Calculated properties

With optB88-vdW on rev-vdW-DF2 geometries, we obtain for an ordered monolayer of the thiol C4H10S (R-SH → RS* + ½ H2, R = butyl) on clean rhenium (0001) surface (4.36 molecules/nm², 2 per cell) (remark: not checked against measurements; noisy by about 0.05 eV) a substrate workfunction (WF) before SAM deposition of 5.26 eV. Calculations on an ordered monolayer of the sulfonic acid C8H18O3S (R-SO3H → RSO3* + ½ H2, R = octyl) on clean aluminum (111) surface (3.63 molecules/nm², 1 per cell) with BEEF-vdW on rev-vdW-DF2 geometries (remark: not checked against measurements) yield a substrate workfunction (WF) before SAM deposition of 4.28 eV. Calculations on an ordered monolayer of the amine C6H7N (R-NH2 → RNH2*, R = phenyl) on unmodified RuO2 (110) surface (2.55 molecules/nm², 1 per cell) with optB88-vdW on rev-vdW-DF2 geometries (remark: not checked against measurements; r2SCAN+rVV10's magnetism here may be an artefact; noisy by about 0.05 eV) yield a substrate workfunction (WF) before SAM deposition of 5.75 eV. Calculations on an ordered monolayer of the carboxylic acid C12H25NO2 (R-COOH → RCOO* + ½ H2, R = 11-aminoundecyl) on clean cobalt (0001) surface (4.76 molecules/nm², 1 per cell) with optB88-vdW on rev-vdW-DF2 geometries (remark: not checked against measurements; noisy by about 0.05 eV) yield a substrate workfunction (WF) before SAM deposition of 5.24 eV. With BEEF-vdW on rev-vdW-DF2 geometries, we obtain for an ordered monolayer of the thiol C10H5F17S (R-SH → RS* + ½ H2, R = 1H,1H,2H,2H-perfluorodecyl) on bare θ-TaN(0001), ending in Ta (2.69 molecules per nm², 1 per cell) (remark: not checked against measurements) a substrate workfunction (WF) before SAM deposition of 5.25 eV. With optB88-vdW on rev-vdW-DF2 geometries, we obtain for an ordered monolayer of the carboxylic acid C12H25NO2 (R-COOH → RCOO* + ½ H2, R = 11-aminoundecyl) on bare Ir(111) (5.24 molecules per nm², 1 per cell) (remark: not checked against measurements; noisy by about 0.05 eV) a substrate workfunction (WF) before SAM deposition of 5.77 eV. With BEEF-vdW on rev-vdW-DF2 geometries, we obtain for an ordered monolayer of the carboxylic acid C13H26O2 (R-COOH → RCOO* + ½ H2, R = dodecyl) on clean copper (110) surface (4.46 molecules/nm², 2 per cell) (remark: not checked against measurements) a substrate workfunction (WF) before SAM deposition of 4.66 eV. Calculations on an ordered monolayer of the carboxylic acid C12H22O2 (R-COOH → RCOO* + ½ H2, R = undec-10-enyl) on clean gold (111) surface (3.92 molecules/nm², 2 per cell) with optB88-vdW on rev-vdW-DF2 geometries (remark: not checked against measurements; noisy by about 0.05 eV; without the herringbone reconstruction) yield a substrate workfunction (WF) before SAM deposition of 5.51 eV. With optB88-vdW on rev-vdW-DF2 geometries, we obtain for an ordered monolayer of the thiol C4H10S (R-SH → RS* + ½ H2, R = butyl) on bare Nb(110) (5.21 molecules per nm², 2 per cell) (remark: not checked against measurements; noisy by about 0.05 eV) a substrate workfunction (WF) before SAM deposition of 4.71 eV. Calculations on an ordered monolayer of the thiol C2H6S (R-SH → RS* + ½ H2, R = ethyl) on clean rhodium (111) surface (5.36 molecules/nm², 1 per cell) with optB88-vdW on rev-vdW-DF2 geometries (remark: not checked against measurements; noisy by about 0.05 eV) yield a substrate workfunction (WF) before SAM deposition of 5.46 eV. With optB88-vdW on rev-vdW-DF2 geometries, we obtain for an ordered monolayer of the thiol C18H38S (R-SH → RS* + ½ H2, R = octadecyl) on clean tungsten (110) surface (4.04 molecules/nm², 2 per cell) (remark: not checked against measurements; noisy by about 0.05 eV) a substrate workfunction (WF) before SAM deposition of 5.07 eV. With optB88-vdW on rev-vdW-DF2 geometries, we obtain for an ordered monolayer of the alcohol C12H26O (R-OH → RO* + ½ H2, R = dodecyl) on unmodified NiAl (110) surface (4.33 molecules/nm², 1 per cell) (remark: not checked against measurements; noisy by about 0.05 eV) a substrate workfunction (WF) before SAM deposition of 4.89 eV. With r²SCAN+rVV10 on rev-vdW-DF2 geometries, we obtain for an ordered monolayer of the thiol C12H26S (R-SH → RS* + ½ H2, R = dodecyl) on clean titanium (0001) surface (4.49 molecules/nm², 1 per cell) (remark: not checked against measurements; r2SCAN+rVV10's magnetism here may be an artefact) a substrate workfunction (WF) before SAM deposition of 4.62 eV. Calculations on an ordered monolayer of the phosphonic acid C8H19O3P (R-PO(OH)2 → RPO3H* + ½ H2, R = octyl) on unmodified ZrN (100) surface (3.18 molecules/nm², 1 per cell) with optB88-vdW on rev-vdW-DF2 geometries (remark: not checked against measurements; noisy by about 0.05 eV) yield a substrate workfunction (WF) before SAM deposition of 2.70 eV. With optB88-vdW on rev-vdW-DF2 geometries, we obtain for an ordered monolayer of the sulfonic acid C8H18O3S (R-SO3H → RSO3* + ½ H2, R = octyl) on bare TiN(100) (4.48 molecules per nm², 2 per cell) (remark: not checked against measurements; noisy by about 0.05 eV) a substrate workfunction (WF) before SAM deposition of 3.18 eV. Calculations on an ordered monolayer of the carboxylic acid C8H8O2 (R-COOH → RCOO* + ½ H2, R = benzyl) on clean platinum (111) surface (3.75 molecules/nm², 1 per cell) with optB88-vdW on rev-vdW-DF2 geometries (remark: not checked against measurements; noisy by about 0.05 eV) yield a substrate workfunction (WF) before SAM deposition of 6.00 eV.